First-principles data

When the (112) surface plane of Pd2CuAg5 (No. 123) is calculated with r2SCAN, the adsorption energy of whole H2 in r2SCAN is -0.32 eV. In the lab, Ti2Rh (phase not stated) shows a density of 6.76 g/cm³. We ran r2SCAN on Ti2Rh (No. 139) and found that its density is 7.23 g/cm³, its energy above competing phases is -47 meV/atom, its cohesive energy is 5.60 eV/atom and its states at Fermi level is 0.40 per eV per atom. When RbPd2 (No. 227) is calculated with r2SCAN+rVV10, the net magnetic moment is 0.00 μB per atom. We ran PBE on Th3Si2 (P4/mbm) and found that its calculated band gap is 0.00 eV. When Ruddlesden–Popper K2La2Ti3O10 is calculated with r2SCAN, the volume is 13.2 Å³ per atom. When GaAlO3 (No. 33) is calculated with r2SCAN, the volume is 9.6 Å³ per atom. When Zr3Mo2Ga4 (No. 193) is calculated with r2SCAN, the volume is 17.3 Å³ per atom. When rubidium zirconate (Rb2ZrO3) (No. 36) is calculated with r2SCAN, the density is 4.39 g/cm³, the energy above competing phases is -48 meV/atom and the cohesive energy is 5.28 eV/atom. We ran r2SCAN+rVV10 on CaAgSb (P4/nmm) and found that its formation energy is -0.78 eV per atom. We ran vdW-DF3-opt2 on As4XeKrO6 (No. 216) and found that its density is 3.32 g/cm³ and its energy above competing phases is 70 meV/atom. We ran RPBE on the (001) surface of Ca2Cu (I4/mmm) and found that its barrier to splitting gaseous NH3 in RPBE is 0.64 eV, its barrier to splitting adsorbed NH3 in RPBE is 1.06 eV, its transition-state energy for splitting NH3 in RPBE is 0.64 eV, its adsorption energy of whole NH3 in RPBE is -0.42 eV and its energy of NH3's fragments side by side in RPBE is -1.31 eV. When Cd3Zn3(BO3)4 (No. 146) is calculated with r2SCAN, the density is 5.06 g/cm³, the energy above competing phases is 28 meV/atom and the cohesive energy is 5.01 eV/atom.